formula & space group & system & method & remark & result & expt. \\
\hline
ordered In$_{0.25}$Al$_{0.75}$N & Cm & - & HSE06 hybrid DFT & - & calculated electronic band gap 3.5 eV & - \\
W7Mo & R-3m & (01-15) surface & r2SCAN meta-GGA & - & surface energy σ 3.8 J/m2 & - \\
Br$_{18}$Cs$_6$InPb$_5$ & P$\bar{1}$ & ($\bar{1}$11)-oriented surface & r²SCAN+rVV10 & perhaps lowered by a distortion & surface energy σ 0.3 J/m2 & - \\
WO3 & P31m & - & HSE06 hybrid DFT & - & enthalpy of formation -2.1 eV per atom & WO3 (monoclinic, P21/c): formation enthalpy = -842.7 kJ/mol, or -2.184 eV/atom (298 K) \\
Al$_{16}$MnVW$_6$Zn$_8$ & Pm & - & r²SCAN+rVV10 & the magnetic order is undecided & net spin moment 0.1 μB per atom & - \\
NbRh$_6$Zr & P6$_3$/mmc & - & r2SCAN meta-GGA & - & incompressibility 252 GPa & - \\
chalcopyrite-type zinc silicon diphosphide & - & - & r2SCAN meta-GGA & - & net spin moment 0.0 μB per atom & - \\
AgCaHgLaO$_4$ & P2/m & - & HSE06 hybrid DFT & - & calculated E$_g$^dir 3.77 eV; calculated electronic band gap E$_g$ with SOC included 3.56 eV & - \\
CdGeIn$_3$N$_5$ & P2$_1$ & - & r2SCAN meta-GGA & - & shear modulus μ 62 GPa; Young modulus 163 GPa & - \\
Ge$_2$MnVZr$_2$ & P$\bar{4}$m2 & (111)-oriented surface & r2SCAN meta-GGA & - & work function 4.3 eV & - \\
Ag$_2$As$_4$NaSi$_6$Y$_7$ & Cm & (42$\bar{1}$)-oriented surface & r2SCAN meta-GGA & - & surface energy σ 0.9 J/m2 & - \\
ordered ZnTe$_{0.8}$Se$_{0.2}$ & I$\bar{4}$ & start: r²SCAN & G0W0@r²SCAN & - & lowest direct QP gap from one-shot GW starting from r2SCAN 2.42 eV; energy difference between the lowest direct and fundamental quasiparticle gaps (G₀W₀, r²SCAN starting point) 0.00 eV & - \\